Computed values

non-crystalline In-Ga oxide of metal composition In:Ga = 1:2, Ga atom (neighbours O at 1.82, 1.86, 1.88 and 1.88 Å; nearest metal Ga at 2.98 Å), defect-free, quenched sample 5 / HSE06 ΔSCF on r2SCAN geometries (remark: not checked against measurements; a learned potential made the glass) / Ga 2p core-level binding energy shift relative to the Ga average in the defect-free film -0.06 eV
V_O with added F near the a-ZrO₂/a-Al₂O₃ interface, 5.2 Å into the amorphous Al2O3 from interface 1 / HISS (remark: one site in one model; a nearby site is lower; a lower state of another sort isn't counted; a lower structure may be missing; not checked against measurements) / energy released on binding a free F atom, with the defect in charge state +2 both before and after 5.39 eV / binding energy of F relative to a free F atom (positive if bound), Fermi level at the VBM of amorphous ZrO₂ 6.69 eV / binding energy of F relative to a free F atom (positive if bound), Fermi level at midgap of amorphous ZrO₂ 6.97 eV
loss of one H atom from adsorbed CH₃CH₂OH to the Mo(110) surface, leaving CH₂CH₂OH* and H*, at a CH₂CHCH₂ precoverage of 2.7 per nm², 1.12 nm² cell / rev-vdW-DF2 (remark: this method missed its lab check on clean surfaces' barriers) / activation barrier relative to the adsorbed reactant 0.69 eV / reverse barrier referenced to the products adsorbed separately 1.05 eV / coverage-induced shift of the transition-state energy from its clean-surface value, both relative to the gas phase 0.31 eV
pristine (0001) facet of Ru, ordered monolayer of the phosphonic acid C7H9O3P (R-PO(OH)2 → RPO3H* + ½ H2, R = benzyl), 4.54 molecules per nm², 2 per cell / optB88-vdW on rev-vdW-DF2 geometries (remark: not checked against measurements) / grafting energy per molecule from the vapour onto the ungrafted surface (favourable when negative) -2.48 eV